Formula	Symmetry	Case	experiment	Method	Remark	Result
Sn$_{4}$S$_{7}$O	No. 1	-	-	MACE-MPA-0 (machine-learned potential)	-	shear modulus (Hill average) 8.51 GPa; Young's modulus (Hill average) 20.57 GPa; Poisson's ratio (Hill average) 0.208; longitudinal speed of sound in a polycrystal 2.589 km/s; transverse speed of sound in a polycrystal 1.571 km/s; elastic Debye temperature 168.8 K
Sr$_{2}$As$_{2}$O$_{2}$Se$_{3}$	No. 12	-	-	PBEsol	-	hole mass (harmonic mean over directions) 0.287 m_e; shear modulus (Hill average) 27.16 GPa; Young's modulus (Hill average) 66.24 GPa; highest zone-centre vibration of the computed cell 670.5 cm⁻¹; Poisson's ratio (Hill average) 0.219; longitudinal speed of sound in a polycrystal 3.844 km/s
CrPt$_{2}$	No. 71	-	-	r2SCAN+rVV10	not the ground state; doubtful	formation energy -0.10 eV/atom
Sr3SiO5	I4/mcm	-	-	optB88-vdW	doubtful: it includes the strain energy of another functional's geometry	formation energy -3.27 eV/atom
MgGaTlSe$_{2}$Te$_{2}$	No. 5	-	-	AM05	-	volume 31.2 Å³/atom
Sc$_{3}$Si$_{5}$	No. 189	-	Sc3Si5 (AlB2 type, P6/mmm): formation enthalpy = -569 kJ/mol (298 K)	HSE06	-	formation energy -0.64 eV/atom
Hf$_{8}$Al$_{3}$Pb	No. 89	-	-	LDA	doubtful: it includes the strain energy of another functional's geometry	energy of mixing from Hf2Pb and Hf2Al in the I4/mcm structure -23.48 meV/atom
MgCdSn$_{2}$P$_{4}$	No. 82	-	-	r2SCAN	-	calculated smallest direct gap 1.330 eV
Tl$_{3}$VSeS$_{3}$	No. 160	-	-	vdW-DF2	-	volume 31.4 Å³/atom
ScGaAlN$_{3}$	No. 107	-	-	TASK	-	hole mass (harmonic mean over directions) 0.385 m_e
TaW2Mo	Pm	-	-	PBEsol	-	density of states within about 0.2 eV of the Fermi level 0.383 states/eV per atom; mean Fermi velocity 7.674 10⁵ m/s; shear modulus (Hill average) 126.6 GPa; Young's modulus (Hill average) 330.6 GPa; Drude plasma energy (mean over directions) 6.757 eV; resistivity times mean free path, ρλ (mean over directions) 9.870 10⁻¹⁶ Ω m²
BeCd$_{2}$Te$_{3}$	No. 156	-	-	AM05	doubtful: it includes the strain energy of another functional's geometry	formation energy -0.30 eV/atom
La$_{2}$InSi	No. 225	keeping the La$_{2}$InGa lattice	-	r2SCAN	-	density of states within about 0.2 eV of the Fermi level 0.769 states/eV per atom; mean Fermi velocity 4.184 10⁵ m/s; Drude plasma energy (mean over directions) 4.053 eV; resistivity times mean free path, ρλ (mean over directions) 18.55 10⁻¹⁶ Ω m²
Mg$_{5}$Pd	No. 123	-	-	MACE-MPA-0 (machine-learned potential)	-	volume 20.5 Å³/atom
RbKPdCl$_{4}$	No. 47	-	-	PBEsol	-	elastic Debye temperature 173.7 K
MoZrCrRu	No. 99	-	-	OFR2	-	volume 15.2 Å³/atom